Calculated properties

DFT-r2SCAN predicts that YGe2 (space group Cmcm) has a density of 6.02 g/cm^3 and an electronic density of states at the Fermi level N(EF) of 0.399 per eV per atom.